Calculated properties

| crystal | symmetry | method | surface energy [J/m^2] |
|---|---|---|---|
| (011̄2)-oriented BaPd₇ClF₁₅ surface | R3 | r²SCAN | 0.5 |